Calculated properties

When F on S's site next to Ti on Mo's site in 2H-MoS2 (space group P63/mmc) (2H polytype, at the measured lattice, charge -1) is calculated with r2SCAN (remark: such values missed their lab check, which had only other elements), the S 2p ΔBE (initial state, defective minus perfect crystal, 2-atom average at 3.4 Å from the defect center) is -0.36 eV, the Mo 3d ΔBE (initial state, defective minus perfect crystal, 2-atom average at 4.0 Å from the defect center) is -0.58 eV and the S 2p ΔBE (initial state, defective minus perfect crystal, 2-atom average at 4.1 Å from the defect center) is -0.29 eV.
When Ti at the Zn position (TiZn) in zinc-blende ZnS (space group No. 216) (charge +2) is calculated with r2SCAN (remark: such values missed their lab check, which had only other elements), the S 2p ΔBE (initial state, defective minus perfect crystal, 4-atom average at 2.3 Å from the defect center) is 1.28 eV and the Zn 2p ΔBE (initial state, defective minus perfect crystal, 11-atom average at 3.9 Å from the defect center) is 0.89 eV.